First-principles data

compound, case, method, remark, result
gaseous TiCl3, 10 Pa in N2 diluent (100 Pa), unimolecular rate theory on ωB97M-V//PBE0-D3(BJ), this method missed its lab check on main-group rates, log10 of the upper limit to the total single-step unimolecular decomposition rate in s⁻¹ at 100 °C -44.9; log10 of the upper limit to the total single-step unimolecular decomposition rate in s⁻¹ at 200 °C -32.7; log10 of the upper limit to the total single-step unimolecular decomposition rate in s⁻¹ at 300 °C -24.8; log10 of the upper limit to the total single-step unimolecular decomposition rate in s⁻¹ at 400 °C -19.3
gaseous WOBr4, 10 Pa in N2 diluent (100 Pa), unimolecular rate theory on ωB97M-V//PBE0-D3(BJ), this method missed its lab check on main-group rates, log10 of the upper limit to the total single-step unimolecular decomposition rate in s⁻¹ at 100 °C -7.7; log10 of the upper limit to the total single-step unimolecular decomposition rate in s⁻¹ at 200 °C -3.2; log10 of the upper limit to the total single-step unimolecular decomposition rate in s⁻¹ at 300 °C -0.5; log10 of the upper limit to the total single-step unimolecular decomposition rate in s⁻¹ at 400 °C 1.3; temperature where the upper bound to the summed rate of one-step unimolecular decomposition pathways equals 0.01 s⁻¹ 240 °C
gaseous CO, 10 Pa in 100 Pa of N2, unimolecular rate theory on CCSD(T)//PBE0-D3(BJ), the same calculation in ωB97M-V missed its lab check on main-group rates, log10 of the upper limit to the total single-step unimolecular decomposition rate in s⁻¹ at 100 °C -140.6; log10 of the upper limit to the total single-step unimolecular decomposition rate in s⁻¹ at 200 °C -109.4; log10 of the upper limit to the total single-step unimolecular decomposition rate in s⁻¹ at 300 °C -89.2; log10 of the upper limit to the total single-step unimolecular decomposition rate in s⁻¹ at 400 °C -74.9
gaseous WO2Cl, 10 Pa in N2 diluent (100 Pa), unimolecular rate theory on ωB97M-V//PBE0-D3(BJ), this method missed its lab check on main-group rates; spin-contaminated, log10 of the upper limit to the total single-step unimolecular decomposition rate in s⁻¹ at 100 °C -51.7; log10 of the upper limit to the total single-step unimolecular decomposition rate in s⁻¹ at 200 °C -38.1; log10 of the upper limit to the total single-step unimolecular decomposition rate in s⁻¹ at 300 °C -29.3; log10 of the upper limit to the total single-step unimolecular decomposition rate in s⁻¹ at 400 °C -23.1
gaseous cyclo[C(O)CH2CHCHCHCHCHCH], 10 Pa in N2 diluent (100 Pa), unimolecular rate theory on r2SCAN-D4//PBE0-D3(BJ), "the same calculation in ωB97M-V missed its lab check on main-group rates; faster routes may be missing; a species has a lower, rearranged form", log10 of the upper limit to the total single-step unimolecular decomposition rate in s⁻¹ at 100 °C -30.2; log10 of the upper limit to the total single-step unimolecular decomposition rate in s⁻¹ at 200 °C -20.3; log10 of the upper limit to the total single-step unimolecular decomposition rate in s⁻¹ at 300 °C -13.9; log10 of the upper limit to the total single-step unimolecular decomposition rate in s⁻¹ at 400 °C -9.3; temperature where the upper bound to the summed rate of one-step unimolecular decomposition pathways equals 0.01 s⁻¹ 665 °C
gaseous Al(Me-amd)(CH3)2, "10 Pa in 100 Pa of N2, Me-amd: N,N'-dimethylacetamidinate", unimolecular rate theory on r2SCAN-D4//PBE0-D3(BJ), the same calculation in ωB97M-V missed its lab check on main-group rates, log10 of the upper limit to the total single-step unimolecular decomposition rate in s⁻¹ at 100 °C -19.0; log10 of the upper limit to the total single-step unimolecular decomposition rate in s⁻¹ at 200 °C -12.0; log10 of the upper limit to the total single-step unimolecular decomposition rate in s⁻¹ at 300 °C -7.4; log10 of the upper limit to the total single-step unimolecular decomposition rate in s⁻¹ at 400 °C -4.2; temperature where the upper bound to the summed rate of one-step unimolecular decomposition pathways equals 0.01 s⁻¹ 485 °C
gaseous IrCl(CO)3, 10 Pa in N2 diluent (100 Pa), unimolecular rate theory on ωB97M(2)//PBE0-D3(BJ), the same calculation in ωB97M-V missed its lab check on main-group rates, log10 of the upper limit to the total single-step unimolecular decomposition rate in s⁻¹ at 100 °C -3.4; log10 of the upper limit to the total single-step unimolecular decomposition rate in s⁻¹ at 200 °C 0.2; log10 of the upper limit to the total single-step unimolecular decomposition rate in s⁻¹ at 300 °C 2.3; log10 of the upper limit to the total single-step unimolecular decomposition rate in s⁻¹ at 400 °C 3.7; temperature where the upper bound to the summed rate of one-step unimolecular decomposition pathways equals 0.01 s⁻¹ 130 °C
gaseous RuO4, 10 Pa in N2 diluent (100 Pa), unimolecular rate theory on CCSD(T)//PBE0-D3(BJ), "the same calculation in ωB97M-V missed its lab check on main-group rates; faster routes may be missing; the fastest channel needs a change of spin, so may be far slower", log10 of the upper limit to the total single-step unimolecular decomposition rate in s⁻¹ at 100 °C -35.6; log10 of the upper limit to the total single-step unimolecular decomposition rate in s⁻¹ at 200 °C -25.0; log10 of the upper limit to the total single-step unimolecular decomposition rate in s⁻¹ at 300 °C -18.3; log10 of the upper limit to the total single-step unimolecular decomposition rate in s⁻¹ at 400 °C -13.6
gaseous AlBrCl2, 10 Pa in N2 diluent (100 Pa), unimolecular rate theory on PBE0-D3(BJ), the same calculation in ωB97M-V missed its lab check on main-group rates, log10 of the upper limit to the total single-step unimolecular decomposition rate in s⁻¹ at 100 °C -41.8; log10 of the upper limit to the total single-step unimolecular decomposition rate in s⁻¹ at 200 °C -30.3; log10 of the upper limit to the total single-step unimolecular decomposition rate in s⁻¹ at 300 °C -22.9; log10 of the upper limit to the total single-step unimolecular decomposition rate in s⁻¹ at 400 °C -17.7
gaseous Al(CH3)3, 10 Pa in N2 diluent (100 Pa), unimolecular rate theory on ωB97M-V//PBE0-D3(BJ), this method missed its lab check on main-group rates, log10 of the upper limit to the total single-step unimolecular decomposition rate in s⁻¹ at 100 °C -32.1; log10 of the upper limit to the total single-step unimolecular decomposition rate in s⁻¹ at 200 °C -21.6; log10 of the upper limit to the total single-step unimolecular decomposition rate in s⁻¹ at 300 °C -14.8; log10 of the upper limit to the total single-step unimolecular decomposition rate in s⁻¹ at 400 °C -10.0; temperature where the upper bound to the summed rate of one-step unimolecular decomposition pathways equals 0.01 s⁻¹ 675 °C
gaseous Al(MeCp)I2, 10 Pa in N2 diluent (100 Pa), unimolecular rate theory on CCSD(T)//PBE0-D3(BJ), the same calculation in ωB97M-V missed its lab check on main-group rates, log10 of the upper limit to the total single-step unimolecular decomposition rate in s⁻¹ at 100 °C -16.5; log10 of the upper limit to the total single-step unimolecular decomposition rate in s⁻¹ at 200 °C -10.3; log10 of the upper limit to the total single-step unimolecular decomposition rate in s⁻¹ at 300 °C -6.3; log10 of the upper limit to the total single-step unimolecular decomposition rate in s⁻¹ at 400 °C -3.4; temperature where the upper bound to the summed rate of one-step unimolecular decomposition pathways equals 0.01 s⁻¹ 465 °C
gaseous CF3CHCHC(CF3)O, 10 Pa in N2 diluent (100 Pa), unimolecular rate theory on ωB97M-V//PBE0-D3(BJ), this method missed its lab check on main-group rates; faster routes may be missing, log10 of the upper limit to the total single-step unimolecular decomposition rate in s⁻¹ at 100 °C -25.7; log10 of the upper limit to the total single-step unimolecular decomposition rate in s⁻¹ at 200 °C -16.0; log10 of the upper limit to the total single-step unimolecular decomposition rate in s⁻¹ at 300 °C -9.6; log10 of the upper limit to the total single-step unimolecular decomposition rate in s⁻¹ at 400 °C -5.2; temperature where the upper bound to the summed rate of one-step unimolecular decomposition pathways equals 0.01 s⁻¹ 495 °C